Simulation summary

gaseous SeMe(NiPr2), name: (diisopropylamido)(methyl)selenium by G0W0@ωB97X-D3(BJ)//ωB97X-D3(BJ) (remark: not checked against measurements) => binding energy of occupied level 17 counted down from the HOMO, degenerate levels counted once 20.4 eV, binding energy of occupied level 18 counted down from the HOMO, degenerate levels counted once 22.2 eV, binding energy of occupied level 19 counted down from the HOMO, degenerate levels counted once 23.0 eV, binding energy of occupied level 20 counted down from the HOMO, degenerate levels counted once 23.9 eV, binding energy of occupied level 21 counted down from the HOMO, degenerate levels counted once 25.0 eV, binding energy of occupied level 22 counted down from the HOMO, degenerate levels counted once 27.9 eV